DFT results

r2SCAN with HSE06's shift gives amorphous S34Se33Ge25Si8 (remark: a learned potential made the glass) a refractive index n at λ = 1550 nm of 2.198.